First-principles data

| Crystal | Space group | System | Method | Result | lab value |
|---|---|---|---|---|---|
| Al2Ga3InMg2Li2Te8 | P21 | - | r²SCAN+rVV10 | formation energy -0.7 eV per atom | - |
| TiTaCoNi | F-43m | - | r²SCAN | formation energy -0.2 eV per atom | - |
| Au2PdSiSe4 | Ibam | temperature: 900, bands: hse06, carriers: holes, doping: 19 | perturbation theory (r²SCAN) | electronic permittivity, as AMSET was given it 8.4 | - |
| CaPtO3 | R-3 | - | r²SCAN | formation energy -1.7 eV per atom | - |
| SnO2 | C2/m | temperature: 300 | Boltzmann equation in PET-MAD, on a structure that the potential relaxed and DFT didn't | mean lattice thermal conductivity at 300 K by the Boltzmann equation in a learned potential 25.33 W/(m K); lattice thermal conductivity in its best direction at 300 K by the Boltzmann equation in a learned potential 42.95 W/(m K); lattice thermal conductivity in its worst direction at 300 K by the Boltzmann equation in a learned potential 15.20 W/(m K); ratio of the best direction's lattice thermal conductivity to the worst's at 300 K by the Boltzmann equation in a learned potential 2.83; mean lattice thermal conductivity with one isotope of each element at 300 K by the Boltzmann equation in a learned potential 26.58 W/(m K); mean width of the phonons, as a share of their frequency, at 300 K by the Boltzmann equation in a learned potential 0.73 % | SnO2 (P42/mnm): thermal conductivity = 0.311 W/(cm K) (ceramic, 315 K, 98 wt% SnO2, bulk density 6.5 g/cm3) |
| Pd2NiTi | P4/mmm | - | G0W0@r²SCAN | lifetime of electrons at 2 eV by G0W0 2.3 fs; inelastic mean free path of electrons at 2 eV by G0W0 1.3 nm; inelastic mean free path of electrons at 5 eV by G0W0 1.1 nm; lifetime of holes at 2 eV by G0W0 11.0 fs; inelastic mean free path of holes at 2 eV by G0W0 2.7 nm | - |
| BaMn2NHTe2 | Imm2 | - | r²SCAN | density 4.86 g/cm³; energy above competing phases 128 meV/atom; cohesive energy 3.74 eV/atom | - |
| LaMoN3 | R3c | - | r²SCAN | density 7.01 g/cm³; energy above competing phases -7 meV/atom; cohesive energy 5.88 eV/atom | - |
| HfSi | F-43m | - | HSEsol | formation energy 0.6 eV per atom | HfSi (Pnma): formation enthalpy = -142.26 kJ/mol |
| Sn3GeO8 | Cmmm | temperature: 300 | r²SCAN | lattice thermal conductivity along c at 300 K by the Boltzmann equation in r2SCAN 36.33 W/(m K) | - |
| beta-HgS | F-43m | start: r²SCAN | G0W0's levels and their symmetry (from r²SCAN, with HSE06's spin-orbit coupling) | margin of the class by G0W0 0.07 eV; inversion energy by G0W0 (negative if inverted) 0.07 eV | - |
| Cu4TlTeSe2 | P4/mmm | - | r²SCAN | net magnetic moment 0.0 μB per atom | - |
| AlBe16Pd4Li3 | R3m | - | r²SCAN | formation energy -0.3 eV per atom | - |
| RbKSi6As6 | Cm | - | r²SCAN | electronic permittivity by r2SCAN 7.32 | - |
| Ga4NaK3O8 | P21 | - | r²SCAN | lattice thermal conductivity in its best direction at 300 K by the Boltzmann equation in r2SCAN 2.09 W/(m K) | - |
| Ca2AuP | P21/m | temperature: 300 | r²SCAN | lattice thermal conductivity along c at 300 K by the Boltzmann equation in r2SCAN 2.31 W/(m K) | - |
| Sc6MgB8N3 | P-3m1 | spin-orbit: if heavy | phonons alone in r²SCAN, at 300 K | phonon-limited resistivity at 300 K 17.45 μΩ cm; mean free path of electrons at 300 K in r2SCAN, with any correction for spin-orbit coupling 14.3 nm | - |
| GaGe2P | I-42d | - | r²SCAN | volume 22 Å³ per atom | - |
| AlSb | F-43m | temperature: 300 | Boltzmann equation in PET-MAD, on a structure that the potential relaxed and DFT didn't | mean lattice thermal conductivity at 300 K by the Boltzmann equation in a learned potential 43.99 W/(m K); lattice thermal conductivity in its best direction at 300 K by the Boltzmann equation in a learned potential 43.99 W/(m K); lattice thermal conductivity in its worst direction at 300 K by the Boltzmann equation in a learned potential 43.99 W/(m K); ratio of the best direction's lattice thermal conductivity to the worst's at 300 K by the Boltzmann equation in a learned potential 1.00; mean lattice thermal conductivity with one isotope of each element at 300 K by the Boltzmann equation in a learned potential 45.12 W/(m K); mean width of the phonons, as a share of their frequency, at 300 K by the Boltzmann equation in a learned potential 0.25 % | thermal conductivity = 57 W/(m K) (cubic, 300 K) |
| AlIn4Cd3 | I4/mmm | - | r²SCAN+rVV10, from the Fermi surface | mean plasma frequency 9.39 eV | - |
| Ga2ZnNi | P42/mnm | - | r²SCAN | volume 15 Å³ per atom | - |
| Zn5(NO3)2(OH)8·2H2O(111) | C2/m | - | r²SCAN+rVV10 | surface energy 0.5 J/m² | - |
| Sn2Rh3Sb | P-62m | - | r²SCAN | density 9.43 g/cm³; cohesive energy 4.67 eV/atom; states at Fermi level 0.501 per eV per atom | - |
| Hg2SnS4 | I-42m | - | r²SCAN+rVV10 | density 5.94 g/cm³; energy above competing phases 62 meV/atom; cohesive energy 2.76 eV/atom | - |